{"formula": "rhombohedral Sb2P3O12", "sg": "R-3", "xc": "r2SCAN meta-GGA", "electron effective mass for density of states calculations [m_0]": 1.3, "Nc at 300 K [per cm³]": 3.9e+19, "separation between the lowest conduction band and the next one of the same spin [eV]": 0.00, "energy separation to the opposite-spin conduction band minimum [eV]": 1.78, "effective mass of holes [m_0]": 13, "valence-band density-of-states effective mass [m_0]": 14}
{"formula": "orthorhombic V3O4F2", "sg": "Pmn21", "xc": "r²SCAN+U", "electron effective mass for density of states calculations [m_0]": 5.5, "Nc at 300 K [per cm³]": 3.2e+20, "separation between the lowest conduction band and the next one of the same spin [eV]": 0.00, "energy separation to the opposite-spin conduction band minimum [eV]": 1.26, "effective mass of holes [m_0]": 4.0, "valence-band density-of-states effective mass [m_0]": 3.2}
{"formula": "tetragonal NbTa2O6", "sg": "P42/mnm", "xc": "r2SCAN meta-GGA", "electron effective mass for density of states calculations [m_0]": 3.5, "Nc at 300 K [per cm³]": 1.6e+20, "separation between the lowest conduction band and the next one of the same spin [eV]": 0.00, "effective mass of holes [m_0]": 2.1, "valence-band density-of-states effective mass [m_0]": 4.1, "effective density of states at the valence band edge at 300 K [per cm³]": 2.1e+20}
{"formula": "RbNa2AsO4", "sg": "I-42m", "xc": "r2SCAN meta-GGA", "electron effective mass for density of states calculations [m_0]": 0.45, "Nc at 300 K [per cm³]": 7.5e+18, "spacing of the two lowest CBs [eV]": 3.49, "effective mass of holes [m_0]": 6.9, "valence-band density-of-states effective mass [m_0]": 15, "effective density of states at the valence band edge at 300 K [per cm³]": 1.5e+21}
{"formula": "cubic U3PaK4O12", "sg": "Im-3m", "xc": "r²SCAN+U", "electron effective mass for density of states calculations [m_0]": 6.0, "Nc at 300 K [per cm³]": 3.7e+20, "separation between the lowest conduction band and the next one of the same spin [eV]": 0.00, "valence-band density-of-states effective mass [m_0]": 47, "effective density of states at the valence band edge at 300 K [per cm³]": 8.1e+21, "separation of the two highest valence bands in the VBM spin channel [eV]": 0.00}
{"formula": "rhombohedral lead chlorobromide", "sg": "R-3m", "xc": "r²SCAN+rVV10", "electron effective mass for density of states calculations [m_0]": 0.90, "Nc at 300 K [per cm³]": 2.1e+19, "spacing of the two lowest CBs [eV]": 0.14, "effective mass of holes [m_0]": 2.6, "valence-band density-of-states effective mass [m_0]": 6.3, "effective density of states at the valence band edge at 300 K [per cm³]": 4e+20}
{"formula": "RbNaPbCl6", "sg": "P312", "xc": "r²SCAN+rVV10", "electron effective mass for density of states calculations [m_0]": 1.4, "Nc at 300 K [per cm³]": 4e+19, "spacing of the two lowest CBs [eV]": 4.82, "effective mass of holes [m_0]": 23, "valence-band density-of-states effective mass [m_0]": 23, "effective density of states at the valence band edge at 300 K [per cm³]": 2.8e+21}
{"formula": "monoclinic PuCaSr2O6", "sg": "P21/c", "xc": "r2SCAN meta-GGA", "electron effective mass for density of states calculations [m_0]": 13, "Nc at 300 K [per cm³]": 1.2e+21, "separation between the lowest conduction band and the next one of the same spin [eV]": 0.00, "energy separation to the opposite-spin conduction band minimum [eV]": 0.60, "effective mass of holes [m_0]": 5.8, "valence-band density-of-states effective mass [m_0]": 4.6}
{"formula": "rhombohedral FeRaO3", "sg": "R3m", "xc": "r²SCAN+U", "electron effective mass for density of states calculations [m_0]": 7.9, "Nc at 300 K [per cm³]": 5.6e+20, "separation between the lowest conduction band and the next one of the same spin [eV]": 0.50, "effective mass of holes [m_0]": 19, "valence-band density-of-states effective mass [m_0]": 21, "effective density of states at the valence band edge at 300 K [per cm³]": 2.4e+21}
{"formula": "monoclinic La2SiO4CN2", "sg": "P21/c", "xc": "r2SCAN meta-GGA", "electron effective mass for density of states calculations [m_0]": 22, "Nc at 300 K [per cm³]": 2.6e+21, "spacing of the two lowest CBs [eV]": 0.00, "effective mass of holes [m_0]": 2.2, "valence-band density-of-states effective mass [m_0]": 4.5, "effective density of states at the valence band edge at 300 K [per cm³]": 2.4e+20}
{"formula": "monoclinic Tm2TbCs3Se6", "sg": "C2/m", "xc": "r²SCAN+rVV10", "electron effective mass for density of states calculations [m_0]": 1.1, "Nc at 300 K [per cm³]": 3e+19, "spacing of the two lowest CBs [eV]": 0.51, "effective mass of holes [m_0]": 0.76, "valence-band density-of-states effective mass [m_0]": 1.5, "effective density of states at the valence band edge at 300 K [per cm³]": 4.5e+19}
{"formula": "Pb3O(BO3)F", "sg": "Pbcm", "xc": "r²SCAN+rVV10", "electron effective mass for density of states calculations [m_0]": 0.87, "Nc at 300 K [per cm³]": 2e+19, "spacing of the two lowest CBs [eV]": 0.42, "effective mass of holes [m_0]": 1.6, "valence-band density-of-states effective mass [m_0]": 1.8, "effective density of states at the valence band edge at 300 K [per cm³]": 5.9e+19}
{"formula": "monoclinic NpGa2PbBr8", "sg": "P2/m", "xc": "r²SCAN+rVV10", "electron effective mass for density of states calculations [m_0]": 16, "Nc at 300 K [per cm³]": 1.7e+21, "separation between the lowest conduction band and the next one of the same spin [eV]": 0.00, "effective mass of holes [m_0]": 1.6, "valence-band density-of-states effective mass [m_0]": 2.1, "effective density of states at the valence band edge at 300 K [per cm³]": 7.6e+19}
{"formula": "orthorhombic Mo3CaBa4O12", "sg": "Immm", "xc": "r²SCAN+U", "electron effective mass for density of states calculations [m_0]": 1.4, "Nc at 300 K [per cm³]": 4.3e+19, "separation between the lowest conduction band and the next one of the same spin [eV]": 0.13, "effective mass of holes [m_0]": 3.9, "valence-band density-of-states effective mass [m_0]": 4.7, "effective density of states at the valence band edge at 300 K [per cm³]": 2.5e+20}
{"formula": "AuAlCr4S8", "sg": "F-43m", "xc": "r2SCAN meta-GGA", "electron effective mass for density of states calculations [m_0]": 0.94, "Nc at 300 K [per cm³]": 2.3e+19, "separation between the lowest conduction band and the next one of the same spin [eV]": 0.19, "effective mass of holes [m_0]": 3.0, "valence-band density-of-states effective mass [m_0]": 7.2, "effective density of states at the valence band edge at 300 K [per cm³]": 4.8e+20}
{"formula": "tetragonal LaNaTe2O8", "sg": "I-4", "xc": "r2SCAN meta-GGA", "electron effective mass for density of states calculations [m_0]": 0.53, "Nc at 300 K [per cm³]": 9.6e+18, "spacing of the two lowest CBs [eV]": 1.59, "effective mass of holes [m_0]": 13, "valence-band density-of-states effective mass [m_0]": 26, "effective density of states at the valence band edge at 300 K [per cm³]": 3.4e+21}